Bi3 S4 (space group #166) was studied in r2SCAN+rVV10, where its density of states at the Fermi level with spin-orbit coupling equals 0.35 per eV per atom.